First-principles data

* EuZnSbF, (100) film, about 8 Å thick: HSEsol maximum spin magnetic moment on a single atom 6.740 μB
* wurtsalt ZnZrN₂ (No. 156), (112̄0) face, d_slab = 8.2 Å: DFT (LDA) ionization potential (IP) 4.74 eV
* CaIrGa₄ (No. 51): DFT-r2SCAN cell parameter a 7.847 Å, unit-cell parameter b 4.026 Å, cell length c 6.933 Å, density ρ 7.752 g cm⁻³, average nearest-neighbour interatomic distance 2.604 Å, separation of the closest pair of atoms 2.375 Å
* VPt₄ (No. 87): MEAM (force field) mean atomic volume 14.7 Å^3/atom
* SrPd₅Bi₂ (No. 71), (001) face, d_slab = 11.5 Å: DFT-r2SCAN calculated band-gap energy 0.00 eV
* Ti6CuAl2 (P-62m): DFT-PBEsol elastic modulus C33 198.7 GPa, elastic modulus C44 66.92 GPa, Γ-point frequency of the computational cell's topmost phonon branch 378.8 cm-1, Voigt-Reuss-Hill Poisson ratio ν_VRH 0.288, longitudinal sound speed in the polycrystalline material 6.727 km s⁻¹, shear sound speed (polycrystalline) 3.672 km s⁻¹
* L12 Au₃Cu, Pd atom occupying a Cu lattice site, 25% Pd doping: OFR2 DOS within ~0.4 eV of E_F 0.305 states/eV per atom
* SrAl₂Te₄ (No. 97), (100) face, d_slab = 8.2 Å: DFT-HSE06 ionization potential (IP) 6.16 eV